Computed values

* surface reaction CH3CH2OH(ad) → CH2CH2OH(ad) + H(ad) on ethylbenzene-modified Ru(0001) (1.3 molecules nm⁻²), 1.59 nm² cell, PhEt: ethylbenzene: rev-vdW-DF2 C-H distance in the transition state (breaking bond) 1.50 Å, magnitude of the transition state's imaginary frequency (rigid slab) 955 cm-1, net Bader charge on the adsorbate in the transition state -0.19 e, zero-point correction to the forward barrier -0.16 eV
* cyclo[CCH(O)CHCH2CHCH]* → cyclo[CCH(O)CHCHCHCH]* + H* on Ir(211): rev-vdW-DF2 C-H distance in the transition state (breaking bond) 1.60 Å, magnitude of the transition state's imaginary frequency (rigid slab) 980 cm-1, net Bader charge on the adsorbate in the transition state -0.72 e, zero-point correction to the forward barrier -0.16 eV
* reaction Rh(acac)3* → Rh(CH3C(O)CHC(CH2)O)(acac)2* + H* on Rh(111) precovered with 1.3 acac per nm², 1.57 nm² cell, acac: acetylacetonate: rev-vdW-DF2 C-H distance in the transition state (breaking bond) 1.39 Å, magnitude of the transition state's imaginary frequency (rigid slab) 662 cm-1, net Bader charge on the adsorbate in the transition state -0.70 e, zero-point correction to the forward barrier -0.14 eV
* cyclo[CH2CH2CH2CHCH]* → cyclo[CH2CH2CHCHCH]* + H* on Mo(110): rev-vdW-DF2 C-H distance in the transition state (breaking bond) 1.54 Å, magnitude of the transition state's imaginary frequency (rigid slab) 954 cm-1, net Bader charge on the adsorbate in the transition state -0.91 e, zero-point correction to the forward barrier -0.17 eV